Nb1 S2 Se4 W2 in R3m | r²SCAN+rVV10 | mean atomic volume 20.3 A^3/atom
In1 Mg1 Te3 Y1 in Cmcm | r²SCAN+rVV10 (remark: elastically unstable) | mass density 5.24 g/cm³
MnNiPd6 in P4/mmm | DFT (r2SCAN) | mean atomic volume 14.4 A^3/atom
Nb2V3Fe in P63/mmc | DFT (r2SCAN) | magnetization M 0.14 μ_B/atom